DFT results

[HISS] NiCu2 (C2/m), at 16 GPa: theoretical band gap Eg = 0.0 eV